DFT results

| Formula | Space group | System | Theory | Cell volume per atom [Å³/atom] |
|---|---|---|---|---|
| Ni<sub>3</sub>Ag<sub>2</sub>CuSn<sub>2</sub> | Pmm2, No. 25 | biaxial ε<sub>∥</sub> = +1%, (001) plane | r2SCAN | 14.8 |
| HfV<sub>3</sub>O<sub>8</sub> | Cm, No. 8 | - | PET-OMat-S (machine-learned potential) | 12.8 |